DFT results

compound  symmetry  system  theory  remark  substitution energy [eV]
TaVW4Mo2  P-4m2  Zr substituting for Ta, 1 in 4  DFT-r2SCAN  -  0.78
Mg3Ir2Cu  C2/m  Au substituting for Ir, 1 in 8  r2SCAN-L  doubtful: it includes the strain energy of another functional's geometry  -0.15
LiO  P42/mnm  K substituting for Li, 1 in 16  DFT-r2SCAN  doubtful: the cell isn't fully relaxed  1.61
SnAg<sub>3</sub>Ba  I4mm  copper substitutional on silver (CuAg) (5-fold site), 1 in 15  DFT-r2SCAN  -  0.30